DFT results

We ran ωB97M-V//PBE0-D3(BJ) on the gas-phase reaction W(NEtMe)6 → W(NHMe)(NEtMe)5 + C2H4 (remark: not checked against measurements) and found that its Δ‡H at 298 K (one step) is 270.8 kJ/mol, its one-step free-energy barrier, ΔG‡, at T = 298 K and p = 1 bar is 276 kJ/mol, its one-step free-energy barrier, ΔG‡, at T = 500 K and p = 1 bar is 278 kJ/mol and its one-step free-energy barrier, ΔG‡, at T = 700 K and p = 1 bar is 279 kJ/mol.
When the gas-phase reaction BCl2(NHEt) → BHCl2 + HN=CHMe is calculated with PBE0-D3(BJ) (remark: not checked against measurements), the Δ‡H at 298 K (one step) is 235.1 kJ/mol and the ΔS^‡ for one step at 298 K, 1 bar is -9 J/(mol K).
We ran ωB97M(2)//PBE0-D3(BJ) on the gas-phase reaction AsF3 + H2O → AsF2(OH) + HF (remark: not checked against measurements; the barrier from the reactants' complex may be much higher) and found that its apparent enthalpy barrier of the single step at 298 K, relative to infinitely separated reactants is 77.3 kJ/mol.
When the gas-phase protolysis Rh(C2H4)2(acac) + HCl → Rh(C2H4)2Cl + Hacac (Hacac: acetylacetone (enol), acac: acetylacetonate) is calculated with PW6B95-D3(BJ)//ωB97X-D3(BJ) (remark: the same calculation in ωB97M-V missed its lab check on activation energies; the saddle lies below the separated products), the enthalpic barrier at 298 K from infinitely separated reactants along the singlet reaction path is 24.2 kJ/mol.